formula, space group, case, method, calculated band gap [eV], experiment
CdCl2 (cadmium chloride), -, "two-dimensional (2D) nanosheet, bilayer, 180° twist, Cl on top of Cl", HSE06, 4.96, -
CaCl2, Fm-3m, -, HSE06@PBE, 6.39, "CaCl2 (Pnnm): band gap 10.5 eV (single crystal, XPS and quantum yield)"
Cu2ScGaO4, #164, 1/1 SL, r²SCAN, 1.34, -
W2HfTiO8, Pmmm, 1 + 1 superlattice, PBEsol, 0.00, -
FeB, Cmcm, -, rev-vdW-DF2, 0.00, "FeB (Pnma): band gap 0 eV (a metal, no gap)"
MgCdSeS, #24, 1/1 SL, HSE06@PBE, 2.71, -
Cs2CdPbBr3Cl3, #160, 1/1 SL, PBE0@PBE, 3.67, -
WSSe, -, "two-dimensional (2D) nanosheet, 2L, θ = 180°, Se atop W", HSE06@PBE, 1.52, -
MoTe2 (molybdenum ditelluride), -, two-dimensional (2D) nanosheet, r²SCAN+rVV10, 1.28, -
GaAs (gallium arsenide), -, -, PBE+D3(BJ), 0.47, band gap 1.43 eV (zincblende)
Ag (silver), -, -, revPBE, 0.00, "band gap 0 eV (a metal, no gap)"
NbWMo6, Pmmm, 2 + 2 superlattice, PBE, 0.00, -
CdHgZn2Se2Te2, #25, 2/2 SL, mBJ, 1.20, -
BiSb (bismuth antimonide), #10, 1/1 SL, r²SCAN, 0.00, -
KLaRu2O6, P4/mmm, -, PW91, 0.00, -
TiNbCrN3, #164, -, HSE06, 0.00, -